Relaxed structures from a DFT study of gaseous La(NH2)(NMe2)2; name: amidobis(dimethylamido)lanthanum

They can include metastable forms and fragments. An ion may have rearranged or come apart. Learned potentials proposed many of the starting structures.

The neutral form of La(NH2)(NMe2)2 (4 C, 14 H, 1 La and 3 N atoms, singlet), relaxed in ωB97X-D3(BJ):
22
pbc="F F F"
La 0.787 0.054 -0.213
N 3.022 0.221 -0.814
H 3.4 0.601 -1.676
H 3.827 -0.069 -0.268
C -1.053 -1.069 2.416
N 0.247 -0.865 1.823
C 1.323 -1.318 2.675
H -1.849 -0.709 1.738
H -1.177 -0.527 3.378
H -1.266 -2.139 2.626
H 1.267 -2.403 2.905
H 2.303 -1.147 2.185
H 1.357 -0.785 3.649
C -0.383 1.384 -2.928
N -0.817 0.82 -1.67
C -2.254 0.83 -1.526
H -0.689 2.443 -3.058
H -0.77 0.828 -3.809
H 0.724 1.362 -3.001
H -2.548 0.391 -0.554
H -2.682 1.854 -1.562
H -2.769 0.242 -2.316

The cation of La(NH2)(NMe2)2 (4 C, 14 H, 1 La and 3 N atoms, charge +1, doublet), relaxed in ωB97X-D3(BJ):
22
pbc="F F F"
La -0.544 1.691 0.124
N 1.405 2.789 0.306
H 2.087 2.586 1.032
H 1.783 3.575 -0.213
C 0.19 -0.427 2.65
N -0.701 0.065 1.614
C -1.945 -0.672 1.519
H 0.476 -1.481 2.48
H 1.116 0.171 2.672
H -0.273 -0.364 3.653
H -2.536 -0.638 2.454
H -1.795 -1.737 1.256
H -2.598 -0.241 0.726
C 1.389 0.059 -2.38
N 0.092 0.027 -1.75
C -0.686 -1.144 -2.059
H 1.939 -0.879 -2.177
H 1.268 0.125 -3.478
H 1.974 0.915 -2.02
H -0.208 -2.03 -1.599
H -0.724 -1.326 -3.148
H -1.709 -1.062 -1.663

The anion of La(NH2)(NMe2)2 (4 C, 14 H, 1 La and 3 N atoms, charge -1, doublet), relaxed in ωB97X-D3(BJ):
22
pbc="F F F"
La 0.397 -1.196 -0.501
N 2.409 -1.003 -1.711
H 2.578 -0.49 -2.57
H 3.28 -1.479 -1.496
C -0.582 -0.506 2.439
N 0.677 -0.674 1.762
C 1.792 -0.411 2.628
H -1.43 -0.723 1.755
H -0.745 0.53 2.82
H -0.71 -1.189 3.311
H 1.827 -1.09 3.512
H 2.743 -0.54 2.081
H 1.791 0.628 3.035
C -1.991 1.346 -0.871
N -1.1 0.354 -1.405
C -1.062 0.384 -2.845
H -3.047 1.208 -1.202
H -1.707 2.385 -1.164
H -1.991 1.314 0.233
H -0.357 -0.378 -3.236
H -2.048 0.166 -3.317
H -0.723 1.364 -3.256

The neutral form of La(NH2)(NMe2) (2 C, 8 H, 1 La and 2 N atoms, doublet), relaxed in ωB97X-D3(BJ):
13
pbc="F F F"
La 0.13 -1.387 1.356
N 2.004 -2.463 0.659
H 2.434 -3.276 1.09
H 2.58 -2.231 -0.144
C 0.118 0.941 -1.12
N -0.462 0.361 0.069
C -1.657 1.048 0.51
H -0.578 0.916 -1.983
H 1.025 0.384 -1.414
H 0.415 1.999 -0.971
H -2.066 0.572 1.427
H -2.469 1.025 -0.244
H -1.473 2.112 0.765

The cation of La(NH2)(NMe2) (2 C, 8 H, 1 La and 2 N atoms, charge +1, singlet), relaxed in ωB97X-D3(BJ):
13
pbc="F F F"
La -0.19 -1.228 1.489
N 1.586 -2.457 1.001
H 1.981 -3.272 1.46
H 2.186 -2.267 0.202
C 0.361 0.743 -1.149
N -0.413 0.369 0.026
C -1.562 1.224 0.278
H -0.252 0.699 -2.066
H 1.213 0.056 -1.278
H 0.764 1.768 -1.057
H -2.109 0.885 1.187
H -2.291 1.206 -0.552
H -1.275 2.275 0.459

The anion of La(NH2)(NMe2) (2 C, 8 H, 1 La and 2 N atoms, charge -1, singlet), relaxed in ωB97X-D3(BJ):
13
pbc="F F F"
La -0.713 -1.843 0.478
N -2.037 -2.101 -1.394
H -2.203 -1.482 -2.18
H -2.589 -2.939 -1.565
C 1.295 0.568 1.563
N 0.409 0.176 0.494
C 0.32 1.184 -0.531
H 2.337 0.748 1.215
H 0.962 1.498 2.078
H 1.349 -0.222 2.336
H 1.303 1.402 -1.008
H -0.363 0.858 -1.338
H -0.071 2.155 -0.149
